[r2SCAN+SOC] In4Al2N5As (space group Cm): electronic DOS in a window of about ±0.4 eV centered on the Fermi energy = 0.062 states/eV per atom
[r2SCAN] Cu3AsS4 (space group P-43m), Pd substituting for Cu, 8.33% Pd: a = 5.276 Å, ⟨d⟩ from the doped site to its 4 NNs = 2.349 Å, atomic volume change ΔΩ/Ω0 = 0.984 %
[PET-OMat-S (machine-learned potential)] Ta2Mo2CN3 (space group P3m1): ΔEf = -0.57 eV per atom
[r2SCAN] Ra2LuMoO6 (space group Fm-3m), (110) surface, 8.9 Å film: E_vac − EF = 2.76 eV